DFT results

According to DFT-r2SCAN, Mn2Pt9Ga (P4/mmm) has a Mn 3d projected DOS at the Fermi level (states/eV per Mn atom) of 0.23, a Pt 5d projected DOS at the Fermi level (states/eV per Pt atom) of 0.82, a Ga 4s projected DOS at the Fermi level (states/eV per Ga atom) of 0.098 and a Ga 4p projected DOS at the Fermi level (states/eV per Ga atom) of 0.087.

At the r²SCAN+rVV10 level, Pt3Rh2Se10 (P-3m1) shows a mean atomic volume of 20.2 A^3/atom.

According to r²SCAN+rVV10, CsCuScCl₅ (C2/c) has an energy separation between the two highest valence bands of 0.00 eV.

According to DFT-HSE06, CaHAsO4·2H2O (Cc) has a calculated band gap Eg of 6.33 eV.

According to DFT-r2SCAN, LaRuRhSi₂ (I4̄m2) has an unscreened plasma energy of the conduction electrons of 4.24 eV, a minimum unscreened ħω_p over polarizations of 3.39 eV, a lowest bulk plasmon energy of 15.33 eV, a fraction of incident sunlight absorbed by an opaque specimen of 49 %, a VLT (10 nm film) of 29 % and a spectral extent of optical hyperbolicity of 0.00 eV.

According to r²SCAN+rVV10, ScNbS₄ (C2/m) has a formation energy from the elements of -1.48 eV/atom.

At the DFT-r2SCAN level, Ca₂LaGa₆ (P6/mmm) shows an Im ε_inter at ħω = 0.5 eV of 41, an Im ε_inter at ħω = 0.75 eV of 23, an Im ε_inter at ħω = 1 eV of 24, an Im ε_inter at ħω = 1.25 eV of 21, an Im ε_inter at ħω = 1.5 eV of 23 and an Im ε_inter at ħω = 2 eV of 15.

According to DFT-HSE06, RbNa₂Au₃P₂ (R3̄m) has a calculated smallest direct band-gap energy Eg,dir of 1.08 eV, a calculated band-gap energy (incl. SOC) of 0.69 eV and a calculated smallest same-k valence-to-conduction gap with SOC of 0.83 eV.

According to r²SCAN+rVV10, GaIBr (P1) has an average QTAIM atomic volume of Ga of 17.8 Å3, an average QTAIM atomic volume of I of 49.3 Å3 and an average QTAIM atomic volume of Br of 40.7 Å3.

According to r²SCAN+U, Ba2FeInO6 (P4/mmm) has a Ba 5d projected DOS at the Fermi level (states/eV per Ba atom) of 0.032, a Fe 3d projected DOS at the Fermi level (states/eV per Fe atom) of 0.083, an In 5s projected DOS at the Fermi level (states/eV per In atom) of 0.003, an In 5p projected DOS at the Fermi level (states/eV per In atom) of 0.016 and an O 2p projected DOS at the Fermi level (states/eV per O atom) of 0.71.

According to r²SCAN+U, MgMnO₂ (Pmmn) has an electron effective mass along b of 0.34 m0, a me*[001] of 0.35 m0 and an electron mass parallel to the a-axis of 0.36 m0.

At the DFT-r2SCAN level, Ca2LaScS4 (P2/m) shows a lanthanum 5d occupation number per atom of 2.2, a lanthanum 4f occupation number per atom of 0.2, an occupied La 4f band center relative to the Fermi level of -3.35 eV, a scandium 3d occupation number per atom of 1.8, an occupied Sc 3d band center relative to the Fermi level of -3.05 eV and a sulfur 3p occupation number per atom of 5.0.

According to r²SCAN + spin-orbit coupling, Na₃SiO₃(OH)·H₂O (P2₁/c) has a valence-band spin splitting of 0.00 meV, a spin-splitting parameter α of the valence band of 0.00 eV Å, a conduction band spin-splitting energy of 0.00 meV and a conduction-band spin-splitting coefficient α of 0.00 eV Å.

At the DFT-r2SCAN level, Eu₃SbO₆ (R3̄) shows a ρλ figure of merit along the worst transport axis of 156 ×10⁻¹⁶ Ω m² and a transport spin polarization of 100 %.

According to DFT-r2SCAN, NbWCr₄ (F4̄3m) has a spontaneous magnetization of 0.13 T and a degree of spin polarisation at the Fermi energy of 9 %.

According to r²SCAN + spin-orbit coupling, BaZn₃V₂O₈(OH)₂ (R3̄m) has a r2SCAN band gap with spin-orbit coupling of 3.26 eV.